First-principles data

1. Ga7AlAs8 (F-43m), Sn_As, ordered alloy, 16e site, 4 Ga neighbours at a mean 2.46 Å: HSE06 nearest-neighbor Sn-Ga distance (charge state 0) 2.55 Å, off-center displacement of Sn (charge state 0) 0.04 Å